DFT results

[DFT-r2SCAN] Al6Ru5Ge (Immm): unscreened plasma energy of free electrons = 3.86 eV, least unscreened plasma energy over polarisations = 3.51 eV, lowest plasmon = 22.39 eV, sunlight absorbed by an opaque piece = 47 %, daylight through a 10 nm film = 25 %, width of hyperbolic range = 0.00 eV
[DFT-r2SCAN] ScP2O7 (P2_1): bulk modulus = 56 GPa